When ScIrGe [#46] is calculated with r2SCAN meta-GGA, the ΔHf is -1.03 eV/atom.
We ran r2SCAN meta-GGA on HfPtZn [#63] and found that its volume is 17.0 Å³/atom.
We ran vdW-DF-cx on silver metaniobate [#99] and found that its ΔHf is -1.90 eV/atom.
We ran DD-r²SCANH with spin-orbit coupling on Cs2LiTaS4 [#70] and found that its offset of the lowest direct gap above the band gap computed with DD-r²SCANH is 0.00 eV.
We ran DFT-LDA on LiSrIrH6 [#216] and found that its ρ_calc is 5.32 g/cm^3.
We ran r²SCAN+rVV10 on Cs2PoSe3 [Cm] and found that its total magnetic moment per atom is 0.00 Bohr magnetons per atom.
When inverse spinel Mg2TiO4 [Imma] is calculated with r2SCAN meta-GGA, the volume is 10.7 Å³/atom.
When Sr2AgPI2 [P63/mmc] (gap: HSE06, wavelength: 589, thickness: 500) is calculated with r²SCAN with spin-orbit coupling, by independent particles and with the shift to HSE06's gap, the polarization-dependent absorption edge shift including spin-orbit effects is 1.49 eV, the maximum theoretical photovoltaic efficiency of a 500 nm thick absorber layer including spin-orbit coupling is 28.2 % and the ε∞ (IPA+SOC) is 5.81.
We ran r²SCAN+rVV10 on aluminium orthovanadate [#13] and found that its lowest optical phonon frequency at Γ is 133 cm⁻¹, its maximum zone-center phonon frequency with LO-TO splitting is 877 cm⁻¹ and its mean infrared-active phonon frequency is 281 cm⁻¹.
We ran optB86b-vdW on Te3I4Br4 [#12] and found that its ΔHf is -0.13 eV/atom.
When molybdenum sulfoselenide [#187] is calculated with a calculation of effective masses (r²SCAN on HSE06+D3's structure, without spin-orbit coupling), the highest hole effective mass in any crystal direction is 0.99 m0, the energy separation between the highest and second-highest valence bands at the VBM k-point is 1.08 eV, the smallest vertical gap to the next band up among states near the conduction band edge is 0.87 eV and the smallest energy separation to the next band among states near the valence band maximum is 0.47 eV.
We ran r2SCAN meta-GGA on Re2N [#194] and found that its Drude plasma frequency calculated with r2SCAN is 5.42 eV, its electrical resistivity of a square nanowire 8 nm wide at 300 K (r2SCAN) is 30.3 μΩ-cm, its ρph(77 K) from Ziman's formula with r2SCAN is 2.72 μΩ-cm, its r2SCAN relative temperature coefficient of the electron-phonon resistivity, d(ln ρ)/dT, at 300 K is 0.40 % per K, its Drude relaxation time at 300 K (r2SCAN) is 7.6 fs and its resistivity ratio of the least conductive to the most conductive direction at the r2SCAN level is 1.04.
When ScNb2Ru3 [#164] is calculated with anisotropic Eliashberg theory in PBEsol, the anisotropic Eliashberg Tc is 3.4 K.
We ran AMSET (r²SCAN's bands fitted to HSE06's, with spin-orbit coupling) on ZnBe4S5 [#44] (temperature: 300, bands: hse06, carriers: holes, doping: 19) and found that its p-type PF_max (AMSET, 300 K) is 11.0 μW/(cm K²) and its figure of merit zT at 300 K and optimal hole doping, using an assumed value of κl is 0.28.
We ran r²SCAN+rVV10 on ordered CsBr1.5Cl1.5 [#11] and found that its volume is 34.6 Å³/atom.
We ran DFT (PBEsol) on KLa2CuTeS3 [#63] and found that its total magnetic moment per atom is 0.00 Bohr magnetons per atom.
When SbSBr [Pnma] is calculated with G0W0 with spin-orbit coupling, the calculated band gap Eg is 2.55 eV. Experimentally, it has an optical gap of 2.22 eV (optical absorption).
We ran r²SCAN+rVV10, for the best-conducting or the mean polarisation on CaIn2Te [#123] and found that its energy ħω_pl of the lowest plasma resonance (highest-conductivity or mean polarisation) is 12.86 eV.
We ran r2SCAN meta-GGA on Tl3ScF6 [#148] and found that its ρ_calc is 6.78 g/cm^3, its energy above the lowest-energy combination of other phases is -1 meV per atom and its E_coh is 4.42 eV/atom.
We ran r2SCAN meta-GGA on MgCd2TeO6 [#146] and found that its highest hole effective mass in any crystal direction is 3.09 m0, its energy separation between the highest and second-highest valence bands at the VBM k-point is 0.00 eV, its smallest vertical gap to the next band up among states near the conduction band edge is 2.97 eV, its smallest energy separation to the next band among states near the valence band maximum is 0.00 eV, its splitting between the spin-up and spin-down conduction band minima is 0.00 eV and its absolute VBM offset between spin channels is 0.00 eV.
When CaI2·H2O [#44] is calculated with r²SCAN+rVV10, the ρ_calc is 4.02 g/cm^3.
We ran HSE06 hybrid DFT on LiTl2InF6 [Fm-3m] and found that its high-frequency dielectric constant ε∞ is 2.85, its lowest optical phonon frequency at Γ is 48 cm⁻¹ and its maximum zone-center phonon frequency with LO-TO splitting is 479 cm⁻¹.
When BaVO2(PO4) [#5] is calculated with r2SCAN meta-GGA, the ρ_calc is 4.11 g/cm^3, the energy above the lowest-energy combination of other phases is 51 meV per atom and the E_coh is 5.79 eV/atom.
We ran r2SCAN meta-GGA on Ta2MoS6 [#156] and found that its width of the photon-energy interval showing hyperbolic behaviour is 0.33 eV, its chroma √(a*² + b*²) is 13, its lightness L* is 61, its red–green coordinate a* is 6, its CIELAB yellow-blue coordinate b* is -12 and its fraction of incident solar radiation absorbed by a flat surface is 61 %.
When TlPbF3 [#161] is calculated with HSE06 hybrid DFT, the high-frequency dielectric constant ε∞ is 3.08, the lowest optical phonon frequency is 40 cm⁻¹ and the phonon ω_max is 377 cm⁻¹.
When Co2AlGe2 [P-3m1] (compare: mixture) is calculated with DFT-LDA, the LDA equilibrium volume is 12.83 Å³/atom and the formation energy in the local density approximation is -0.403 eV/atom.
When YBrCl4 [#4] (element: Br) is calculated with PET-MAD, harmonic (on a structure that the potential relaxed and DFT didn't), the lowest zone-center optical phonon frequency (MLIP, imaginary shown as negative) is 17 cm⁻¹, the highest zone-centre mode wavenumber from an ML force field neglecting LO/TO splitting is 334 cm⁻¹, the MLIP-predicted frequency of the softest cell-doubling mode (negative for an unstable mode) is 9 cm⁻¹, the largest imaginary phonon frequency from a machine-learning potential (given as negative, 0 if none) is 0 cm⁻¹, the MLIP maximum phonon frequency is 335 cm⁻¹ and the average vibrational frequency calculated with a machine-learned force field is 156 cm⁻¹.
When NOClF4 [#8] is calculated with r²SCAN+D4, the ΔHf is -0.61 eV/atom.
We ran HSE06 hybrid DFT on TiSiSe4 [#12] and found that its calculated smallest direct gap is 1.18 eV.
We ran HSE06 hybrid DFT on SbTeCl9 [P63] and found that its calculated band gap Eg is 3.17 eV.
We ran r2SCAN meta-GGA on YIrC2 [#38] and found that its total magnetic moment per atom is 0.00 Bohr magnetons per atom.
When Sr3O2(O2) [#44] is calculated with r2SCAN meta-GGA, the ΔHf is -2.56 eV/atom.